First-principles data

ZrMn6AlIn3Sn2 [P-6m2] was studied in PET-OMat-S (machine-learned potential), where its bulk modulus equals 83 GPa.